First-principles data

We ran r2SCAN on hexagonal C3 Mo2 Ta1 [P63/mmc, No. 194] and found that its V/N is 11 Å³ per atom.
When Ni2CuGa [P-3m1] is calculated with r2SCAN, the V/N is 11 Å³ per atom.
We ran HSE06 on trigonal Ag1 As2 Y1 Zn1 [P3m1, No. 156] and found that its V/N is 21 Å³ per atom.
When triclinic Cl1 N47 W24 [P1, No. 1] is calculated with r2SCANh, the V/N is 20 Å³ per atom.